First-principles data

With DFT-HSE06, we obtain for HAlTeO5 (space group C2/c) an electron effective mass of 0.49 m₀.
Calculations on C10H10Cl6IN2P (space group #12) with r2SCAN+D3(BJ) yield an electron effective mass of 1.18 m₀.
With GLLB-SC, we obtain for Sn2Ge2SeTe3 (space group Pm) an electron effective mass of 0.20 m₀.
Calculations on RbTlIn2Cl4 (space group P2/m) with DFT-HSE06 (remark: doubtful) yield an electron effective mass of 0.38 m₀.
With rVV10, we obtain for C8H6N2O2Se4 (space group #2) (remark: doubtful) an electron effective mass of 0.69 m₀.
With HSE06+D3, we obtain for C2As4O4Se3 (space group #15) an electron effective mass of 1.67 m₀.
With DFT-r2SCAN, we obtain for vanadium molybdenum oxide (V2MoO8) (space group #5) an electron effective mass of 0.91 m₀.
With GLLB-SC, we obtain for thallium gallium fluoride (TlGaF6) (space group #148) (+3% biaxial strain in the (0001) plane, other dimensions held) an electron effective mass of 0.63 m₀.
Calculations on scandium zinc aluminum oxide (ScZn3AlO6) (space group #160) (at 1.5 GPa) with SCAN yield an electron effective mass of 0.36 m₀.
Calculations on C12H14N4O6Zn (space group P-1) (at 1 GPa) with rVV10 yield an electron effective mass of 1.76 m₀.
With DFT-PBEsol, we obtain for TiSiC2 (space group P63mc) an electron effective mass of 0.36 m₀.
Calculations on scandium indium aluminum nitride (Sc2In2AlN5) (space group #160) (R3m order with 12% unlike pairs) with DFT-PBEsol yield an electron effective mass of 0.60 m₀.
Calculations on MoO3-II (space group #11) (+3% shear strain between [100] and [010]) with rev-vdW-DF2 (remark: doubtful: two programs disagree under rev-vdW-DF2) yield an electron effective mass of 0.99 m₀.
Calculations on Sr2TaNO3 (space group #71) (at 4 GPa) with DFT-PBEsol (remark: doubtful) yield an electron effective mass of 0.23 m₀.
Calculations on chalcopyrite ZnSiP2 (space group I-42d) (-0.8% biaxial strain in the (001) plane) with DFT-r2SCAN (remark: doubtful) yield an electron effective mass of 0.32 m₀. Measurements on unstrained ZnSiP2 (I-42d) find an electron mass of 0.11 m_e.
Calculations on PbBr4 (space group C2/c) (at 8 GPa) with DFT-r2SCAN (remark: doubtful) yield an electron effective mass of 0.32 m₀.
With DFT-HSE06, we obtain for ordered MoTe1.25S0.75 (space group #8) (remark: doubtful) an electron effective mass of 0.61 m₀.
With TASK, we obtain for S (space group #154) (+4.5% biaxial strain in the (11-20) plane, other dimensions held) (remark: doubtful) an electron effective mass of 0.74 m₀.
With DFT-PBEsol, we obtain for tin carbide (SnC) (space group #156) an electron effective mass of 0.08 m₀.
Calculations on RaAgSF (space group #129) (+1.5% uniaxial strain along [001]) with DFT-HSE06 yield an electron effective mass of 0.30 m₀.
With DFT-PBEsol, we obtain for Li3Sc3Pd2PtSi3 (space group Imm2) an electron effective mass of 1.08 m₀.
With v2-sregTM, we obtain for Cl3F (space group Cmc21) (remark: doubtful) an electron effective mass of 1.75 m₀.
Calculations on CdScPS (space group R3m) with OFR2 yield an electron effective mass of 0.26 m₀.
Calculations on C4H9NO4Se (space group #7) with HISS (remark: doubtful) yield an electron effective mass of 2.11 m₀.